First-principles data

- YMgPd$_5$As$_2$ (P4/mmm): DFT (r2SCAN) lightness (L*) 81, CIELAB a* 1, CIELAB b* 7, CIELAB chroma C* 7
- VMn$_5$Ru$_6$ (Cmmm): DFT (r2SCAN) shear modulus 113 GPa, modulus of elasticity 288 GPa, transverse contraction ratio 0.28, D$_{calc}$ 9.60 g/cc, bulk modulus (K) 214 GPa, A$_U$ 0.56
- ZrPt$_2$Cu$_2$ (C2/m): DFT (r2SCAN) ρλ product along the least favorable axis 16.7 ×10⁻¹⁶ Ω m²
- La$_3$Al$_4$Sn$_2$ (C2/m): DFT (r2SCAN) wavelength of the reflectance dip 490 nm, dip reflectivity R$_{dip}$ 45 %
- RbNaZnBr$_4$ (P2$_1$/m): r2SCAN + spin-orbit coupling energy separation of the spin-split valence bands 0.00 meV, α (VB spin splitting) 0.00 eV Å, conduction-electron spin splitting 0.00 meV, spin-splitting coefficient α for conduction electrons 0.00 eV Å
- Li2CaPuF8 (I-4): r2SCAN+U magnitude of m$_s$(Pu) with SOC 3.41 Bohr magnetons, spin contribution to the total magnetic moment with SOC 3.85 μB per formula unit
- Si$_2$BP (I-42d): r2SCAN shifted to the HSE06 gap refractive index for 589 nm light polarised normal to the c axis 3.41, refractive index for 589 nm light polarised parallel to the c-axis 3.32
- Ca$_3$MgNi (C2/m): DFT (r2SCAN) electronic DOS at the Fermi energy 0.83 per eV per atom
- Ba$_2$Gd(CO$_3$)$_2$F$_3$ (Pbcn): DFT (r2SCAN) a-axis hole mass m$_h$,a 9.8 m_e, hole effective mass along the c axis 32 m_e
- Ag$_3$TeSe (R32): DFT (r2SCAN) (remark: metallic, and in good metals electrons carry most of the heat) B/G 3.30, speed of sound (longitudinal) 3.12 km/s, transverse sound velocity 1.45 km/s, mean acoustic wave velocity 1.63 km/s, Debye temp. 169 K, minimum lattice thermal conductivity 0.41 W/(m·K)
- Tl$_3$YPu$_2$Se$_6$ (C2/m): hybrid DFT (HSE06) calculated minimum direct band gap 1.98 eV
- Sc$_2$Pd$_2$Al (Immm): DFT (r2SCAN) real dielectric function ε$_1$(633 nm) -4.8, imaginary relative permittivity (2nk) at 633 nm 12
- SrAgAuGa$_2$ (Imm2): DFT (r2SCAN) optical reflectivity R at 450 nm 67 %, optical reflectivity R at 550 nm 67 %, optical reflectivity R at 633 nm 66 %, optical reflectivity R at 650 nm 65 %
- C2H7N4NaO2 (Pnma): r2SCAN + spin-orbit coupling energy separation of the spin-split valence bands 0.00 meV, α (VB spin splitting) 0.00 eV Å, conduction-electron spin splitting 0.00 meV, spin-splitting coefficient α for conduction electrons 0.00 eV Å
- LaPt$_2$Al$_5$ (Immm): DFT (r2SCAN) average interband dielectric loss factor ε″ over the 800–2500 nm band 28
- MgZnS2 (I-42d): DFT (r2SCAN) hole effective mass in the ab plane 1.2 m_e, hole effective mass along the c axis 1.1 m_e